Al dissolved in orthorhombic Ni$_{2}$Si (Pnma, No. 62) (chemical potentials bounded by the elemental phases or spontaneous vacancy formation, competing compounds not considered) was studied in optB86b-vdW on r2SCAN geometries (remark: not checked against measurements), where its equilibrium activation energy for diffusion by the interstitial mechanism, relative to its most stable site (Ni-rich limit) equals 5.68 eV and its equilibrium activation energy for diffusion by the interstitial mechanism, relative to its most stable site (Si-rich limit) equals 4.07 eV.